First-principles data

We ran r2SCAN+rVV10 on TmOI (P4/nmm) (temperature: 300) and found that its highest principal lattice thermal conductivity (LTC) at room temperature from an r2SCAN phonon BTE calculation is 8.69 W m⁻¹ K⁻¹, its κ$_{L}$ (avg., isotopically pure, 300 K, r2SCAN-BTE) is 6.02 W m⁻¹ K⁻¹, its four-phonon contribution to the total scattering rate of heat-carrying phonons at room temperature (BTE, r2SCAN) is 11.0 %, its κ-weighted median phonon MFP (r2SCAN, BTE, 300 K) is 13.0 nm, its κ$_{L}$ along a at room temperature (BTE, r2SCAN) is 8.69 W m⁻¹ K⁻¹ and its component of the lattice thermal conductivity tensor along b at room temperature (DFT-r2SCAN, BTE) is 8.69 W m⁻¹ K⁻¹.

When rhombohedral Pb$_{2}$In$_{6}$Ni$_{8}$TiZr$_{5}$Hf$_{2}$Li$_{6}$ (No. 160) is calculated with DFT-r2SCAN, the highest principal lattice thermal conductivity (LTC) at room temperature from an r2SCAN phonon BTE calculation is 6.33 W m⁻¹ K⁻¹.

When cubic CdS (No. 216) (temperature: 300) is calculated with DFT-r2SCAN, the highest principal lattice thermal conductivity (LTC) at room temperature from an r2SCAN phonon BTE calculation is 15.16 W m⁻¹ K⁻¹, the κ$_{L}$ (avg., isotopically pure, 300 K, r2SCAN-BTE) is 16.00 W m⁻¹ K⁻¹, the four-phonon contribution to the total scattering rate of heat-carrying phonons at room temperature (BTE, r2SCAN) is 32.4 %, the κ-weighted median phonon MFP (r2SCAN, BTE, 300 K) is 168.5 nm, the κ$_{L}$ along a at room temperature (BTE, r2SCAN) is 15.16 W m⁻¹ K⁻¹ and the component of the lattice thermal conductivity tensor along b at room temperature (DFT-r2SCAN, BTE) is 15.16 W m⁻¹ K⁻¹. When CdS (greenockite, P63mc) is measured, the thermal conductivity is 14 W/(m K) (in the basal plane).

We ran DFT-r2SCAN on coesite (SiO$_{2}$) and found that its highest principal lattice thermal conductivity (LTC) at room temperature from an r2SCAN phonon BTE calculation is 11.65 W m⁻¹ K⁻¹.

When spinel Rh$_{2}$MgO$_{4}$ (temperature: 300) is calculated with DFT-r2SCAN, the highest principal lattice thermal conductivity (LTC) at room temperature from an r2SCAN phonon BTE calculation is 55.81 W m⁻¹ K⁻¹, the κ$_{L}$ (avg., isotopically pure, 300 K, r2SCAN-BTE) is 56.21 W m⁻¹ K⁻¹, the four-phonon contribution to the total scattering rate of heat-carrying phonons at room temperature (BTE, r2SCAN) is 2.7 %, the κ-weighted median phonon MFP (r2SCAN, BTE, 300 K) is 205.7 nm, the κ$_{L}$ along a at room temperature (BTE, r2SCAN) is 55.81 W m⁻¹ K⁻¹ and the component of the lattice thermal conductivity tensor along b at room temperature (DFT-r2SCAN, BTE) is 55.81 W m⁻¹ K⁻¹.

We ran DFT-r2SCAN on trigonal LuDyO$_{2}$S (No. 156) (temperature: 300) and found that its highest principal lattice thermal conductivity (LTC) at room temperature from an r2SCAN phonon BTE calculation is 16.49 W m⁻¹ K⁻¹, its κ$_{L}$ (avg., isotopically pure, 300 K, r2SCAN-BTE) is 14.77 W m⁻¹ K⁻¹, its four-phonon contribution to the total scattering rate of heat-carrying phonons at room temperature (BTE, r2SCAN) is 5.0 %, its κ-weighted median phonon MFP (r2SCAN, BTE, 300 K) is 60.2 nm, its κ$_{L}$ along a at room temperature (BTE, r2SCAN) is 16.49 W m⁻¹ K⁻¹ and its component of the lattice thermal conductivity tensor along b at room temperature (DFT-r2SCAN, BTE) is 16.49 W m⁻¹ K⁻¹.

When orthorhombic Tm$_{2}$TeS$_{2}$ (No. 71) (temperature: 300) is calculated with r2SCAN+rVV10, the highest principal lattice thermal conductivity (LTC) at room temperature from an r2SCAN phonon BTE calculation is 5.64 W m⁻¹ K⁻¹, the κ$_{L}$ (avg., isotopically pure, 300 K, r2SCAN-BTE) is 4.41 W m⁻¹ K⁻¹, the Γ$_{4ph}$/Γ$_{total}$ of heat-carrying phonons (r2SCAN+vdW, 300 K) is 25 %, the κ-weighted median phonon MFP (r2SCAN, BTE, 300 K) is 20.4 nm, the κ$_{L}$ along a at room temperature (BTE, r2SCAN) is 5.64 W m⁻¹ K⁻¹ and the component of the lattice thermal conductivity tensor along b at room temperature (DFT-r2SCAN, BTE) is 4.87 W m⁻¹ K⁻¹.

We ran r2SCAN+rVV10 on TlSe-type InTlS$_{2}$ (temperature: 300) and found that its highest principal lattice thermal conductivity (LTC) at room temperature from an r2SCAN phonon BTE calculation is 2.15 W m⁻¹ K⁻¹, its κ$_{L}$ (avg., isotopically pure, 300 K, r2SCAN-BTE) is 0.99 W m⁻¹ K⁻¹, its four-phonon contribution to the total scattering rate of heat-carrying phonons at room temperature (BTE, r2SCAN) is 36.7 %, its κ-weighted median phonon MFP (r2SCAN, BTE, 300 K) is 5.2 nm, its κ$_{L}$ along a at room temperature (BTE, r2SCAN) is 0.40 W m⁻¹ K⁻¹ and its component of the lattice thermal conductivity tensor along b at room temperature (DFT-r2SCAN, BTE) is 0.40 W m⁻¹ K⁻¹.

When tetragonal V$_{3}$Mg$_{2}$Ca$_{2}$NaO$_{12}$ (No. 142) is calculated with DFT-r2SCAN, the highest principal lattice thermal conductivity (LTC) at room temperature from an r2SCAN phonon BTE calculation is 3.36 W m⁻¹ K⁻¹.

When tetragonal CoZn$_{2}$S$_{3}$ (No. 119) (temperature: 300) is calculated with r2SCAN+rVV10 (remark: without scattering by spins), the highest principal lattice thermal conductivity (LTC) at room temperature from an r2SCAN phonon BTE calculation is 36.90 W m⁻¹ K⁻¹, the κ$_{L}$ (avg., isotopically pure, 300 K, r2SCAN-BTE) is 37.66 W m⁻¹ K⁻¹, the κ$_{L}$ along a at room temperature (BTE, r2SCAN) is 36.90 W m⁻¹ K⁻¹, the component of the lattice thermal conductivity tensor along b at room temperature (DFT-r2SCAN, BTE) is 36.90 W m⁻¹ K⁻¹ and the c-axis lattice thermal conductivity at room temperature from the Boltzmann transport equation with r2SCAN is 28.81 W m⁻¹ K⁻¹.

We ran r2SCAN+rVV10 on tetragonal In$_{2}$TlKTe$_{4}$ (No. 97) (temperature: 300) and found that its highest principal lattice thermal conductivity (LTC) at room temperature from an r2SCAN phonon BTE calculation is 1.15 W m⁻¹ K⁻¹, its κ$_{L}$ (avg., isotopically pure, 300 K, r2SCAN-BTE) is 0.64 W m⁻¹ K⁻¹, its four-phonon contribution to the total scattering rate of heat-carrying phonons at room temperature (BTE, r2SCAN) is 23.9 %, its κ-weighted median phonon MFP (r2SCAN, BTE, 300 K) is 8.8 nm, its κ$_{L}$ along a at room temperature (BTE, r2SCAN) is 0.37 W m⁻¹ K⁻¹ and its component of the lattice thermal conductivity tensor along b at room temperature (DFT-r2SCAN, BTE) is 0.37 W m⁻¹ K⁻¹.

When NaAgZn4Sc2O8 (P-3m1) is calculated with DFT-r2SCAN, the highest principal lattice thermal conductivity (LTC) at room temperature from an r2SCAN phonon BTE calculation is 16.20 W m⁻¹ K⁻¹.

We ran DFT-r2SCAN on trigonal HfCeSbO$_{6}$ (No. 163) (temperature: 300) (remark: without scattering by spins) and found that its highest principal lattice thermal conductivity (LTC) at room temperature from an r2SCAN phonon BTE calculation is 7.48 W m⁻¹ K⁻¹, its κ$_{L}$ (avg., isotopically pure, 300 K, r2SCAN-BTE) is 6.66 W m⁻¹ K⁻¹, its κ$_{L}$ along a at room temperature (BTE, r2SCAN) is 7.48 W m⁻¹ K⁻¹, its component of the lattice thermal conductivity tensor along b at room temperature (DFT-r2SCAN, BTE) is 7.48 W m⁻¹ K⁻¹ and its c-axis lattice thermal conductivity at room temperature from the Boltzmann transport equation with r2SCAN is 4.95 W m⁻¹ K⁻¹.

When cubic Tl$_{3}$AsSe$_{3}$ (No. 198) (temperature: 300) is calculated with r2SCAN+rVV10, the highest principal lattice thermal conductivity (LTC) at room temperature from an r2SCAN phonon BTE calculation is 0.30 W m⁻¹ K⁻¹, the κ$_{L}$ (avg., isotopically pure, 300 K, r2SCAN-BTE) is 0.30 W m⁻¹ K⁻¹, the four-phonon contribution to the total scattering rate of heat-carrying phonons at room temperature (BTE, r2SCAN) is 16.2 %, the κ-weighted median phonon MFP (r2SCAN, BTE, 300 K) is 7.3 nm, the κ$_{L}$ along a at room temperature (BTE, r2SCAN) is 0.30 W m⁻¹ K⁻¹ and the component of the lattice thermal conductivity tensor along b at room temperature (DFT-r2SCAN, BTE) is 0.30 W m⁻¹ K⁻¹. Measurements on Tl3AsSe3 (hexagonal, R3m) find a thermal conductivity of 0.35 W/(m K) (single crystal, 300 K).

We ran DFT-r2SCAN on ZnCo2O4 (P2/m) and found that its highest principal lattice thermal conductivity (LTC) at room temperature from an r2SCAN phonon BTE calculation is 16.41 W m⁻¹ K⁻¹ and its κ$_{lat}$/α$_{linear}$ (r2SCAN, 300 K) is 1.03 MW/m.

We ran DFT-r2SCAN on 2H-AlCuO$_{2}$ (temperature: 300, grain: 1000) and found that its highest principal lattice thermal conductivity (LTC) at room temperature from an r2SCAN phonon BTE calculation is 79.73 W m⁻¹ K⁻¹, its κ$_{L}$ (avg., isotopically pure, 300 K, r2SCAN-BTE) is 64.65 W m⁻¹ K⁻¹, its four-phonon contribution to the total scattering rate of heat-carrying phonons at room temperature (BTE, r2SCAN) is 7.5 %, its κ-weighted median phonon MFP (r2SCAN, BTE, 300 K) is 74.8 nm, its κ$_{L}$ along a at room temperature (BTE, r2SCAN) is 55.61 W m⁻¹ K⁻¹ and its component of the lattice thermal conductivity tensor along b at room temperature (DFT-r2SCAN, BTE) is 55.61 W m⁻¹ K⁻¹. As measured, AlCuO2 (delafossite, R-3m) has a thermal conductivity of 3.5 W/(m K) (298 K).

When monoclinic Be$_{2}$LiBO$_{4}$ (No. 7) (temperature: 300) is calculated with DFT-r2SCAN, the highest principal lattice thermal conductivity (LTC) at room temperature from an r2SCAN phonon BTE calculation is 81.52 W m⁻¹ K⁻¹, the κ$_{L}$ (avg., isotopically pure, 300 K, r2SCAN-BTE) is 70.79 W m⁻¹ K⁻¹, the four-phonon contribution to the total scattering rate of heat-carrying phonons at room temperature (BTE, r2SCAN) is 2.3 %, the κ-weighted median phonon MFP (r2SCAN, BTE, 300 K) is 127.4 nm, the κ$_{L}$ along a at room temperature (BTE, r2SCAN) is 67.65 W m⁻¹ K⁻¹ and the component of the lattice thermal conductivity tensor along b at room temperature (DFT-r2SCAN, BTE) is 58.33 W m⁻¹ K⁻¹.

We ran DFT-r2SCAN on LiZnGaGeP2S2 (P-421m) (temperature: 300) and found that its highest principal lattice thermal conductivity (LTC) at room temperature from an r2SCAN phonon BTE calculation is 20.53 W m⁻¹ K⁻¹, its κ$_{L}$ (avg., isotopically pure, 300 K, r2SCAN-BTE) is 16.62 W m⁻¹ K⁻¹, its four-phonon contribution to the total scattering rate of heat-carrying phonons at room temperature (BTE, r2SCAN) is 9.4 %, its κ-weighted median phonon MFP (r2SCAN, BTE, 300 K) is 170.2 nm, its κ$_{L}$ along a at room temperature (BTE, r2SCAN) is 20.53 W m⁻¹ K⁻¹ and its component of the lattice thermal conductivity tensor along b at room temperature (DFT-r2SCAN, BTE) is 20.53 W m⁻¹ K⁻¹.

When BeCdSi2P4 (I-4) (temperature: 300) is calculated with DFT-r2SCAN, the highest principal lattice thermal conductivity (LTC) at room temperature from an r2SCAN phonon BTE calculation is 20.73 W m⁻¹ K⁻¹, the κ$_{L}$ (avg., isotopically pure, 300 K, r2SCAN-BTE) is 21.31 W m⁻¹ K⁻¹, the four-phonon contribution to the total scattering rate of heat-carrying phonons at room temperature (BTE, r2SCAN) is 5.7 %, the κ-weighted median phonon MFP (r2SCAN, BTE, 300 K) is 226.0 nm, the κ$_{L}$ along a at room temperature (BTE, r2SCAN) is 20.73 W m⁻¹ K⁻¹ and the component of the lattice thermal conductivity tensor along b at room temperature (DFT-r2SCAN, BTE) is 20.73 W m⁻¹ K⁻¹.

We ran r2SCAN+rVV10 on monoclinic CuGe$_{2}$P$_{3}$ (No. 9) (temperature: 300) and found that its highest principal lattice thermal conductivity (LTC) at room temperature from an r2SCAN phonon BTE calculation is 42.25 W m⁻¹ K⁻¹, its κ$_{L}$ (avg., isotopically pure, 300 K, r2SCAN-BTE) is 43.07 W m⁻¹ K⁻¹, its four-phonon contribution to the total scattering rate of heat-carrying phonons at room temperature (BTE, r2SCAN) is 9.2 %, its κ-weighted median phonon MFP (r2SCAN, BTE, 300 K) is 311.6 nm, its κ$_{L}$ along a at room temperature (BTE, r2SCAN) is 42.24 W m⁻¹ K⁻¹ and its component of the lattice thermal conductivity tensor along b at room temperature (DFT-r2SCAN, BTE) is 37.95 W m⁻¹ K⁻¹. As measured, CuGe2P3 (phase not stated) has a thermal conductivity of 3.76 W/(m K) (300 K).

When orthorhombic RbNaAl2Bi2Sb6 (No. 31) (temperature: 300) is calculated with r2SCAN+rVV10, the highest principal lattice thermal conductivity (LTC) at room temperature from an r2SCAN phonon BTE calculation is 1.50 W m⁻¹ K⁻¹, the κ$_{L}$ (avg., isotopically pure, 300 K, r2SCAN-BTE) is 0.78 W m⁻¹ K⁻¹, the four-phonon contribution to the total scattering rate of heat-carrying phonons at room temperature (BTE, r2SCAN) is 18.5 %, the κ-weighted median phonon MFP (r2SCAN, BTE, 300 K) is 10.9 nm, the κ$_{L}$ along a at room temperature (BTE, r2SCAN) is 1.50 W m⁻¹ K⁻¹ and the component of the lattice thermal conductivity tensor along b at room temperature (DFT-r2SCAN, BTE) is 0.41 W m⁻¹ K⁻¹.

When tetragonal GeSiO$_{4}$ (No. 82) (temperature: 300) is calculated with DFT-r2SCAN, the highest principal lattice thermal conductivity (LTC) at room temperature from an r2SCAN phonon BTE calculation is 13.38 W m⁻¹ K⁻¹, the κ$_{L}$ (avg., isotopically pure, 300 K, r2SCAN-BTE) is 12.01 W m⁻¹ K⁻¹, the four-phonon contribution to the total scattering rate of heat-carrying phonons at room temperature (BTE, r2SCAN) is 39.7 %, the κ-weighted median phonon MFP (r2SCAN, BTE, 300 K) is 20.5 nm, the κ$_{L}$ along a at room temperature (BTE, r2SCAN) is 13.38 W m⁻¹ K⁻¹ and the component of the lattice thermal conductivity tensor along b at room temperature (DFT-r2SCAN, BTE) is 13.38 W m⁻¹ K⁻¹.

We ran DFT-r2SCAN on wurtzite-derived BeSiN$_{2}$ and found that its highest principal lattice thermal conductivity (LTC) at room temperature from an r2SCAN phonon BTE calculation is 152.62 W m⁻¹ K⁻¹.

When orthorhombic InSbTe (No. 62) (temperature: 300) is calculated with r2SCAN+rVV10, the highest principal lattice thermal conductivity (LTC) at room temperature from an r2SCAN phonon BTE calculation is 6.03 W m⁻¹ K⁻¹, the κ$_{L}$ (avg., isotopically pure, 300 K, r2SCAN-BTE) is 3.12 W m⁻¹ K⁻¹, the four-phonon contribution to the total scattering rate of heat-carrying phonons at room temperature (BTE, r2SCAN) is 11.0 %, the κ-weighted median phonon MFP (r2SCAN, BTE, 300 K) is 41.3 nm, the κ$_{L}$ along a at room temperature (BTE, r2SCAN) is 2.49 W m⁻¹ K⁻¹ and the component of the lattice thermal conductivity tensor along b at room temperature (DFT-r2SCAN, BTE) is 6.03 W m⁻¹ K⁻¹.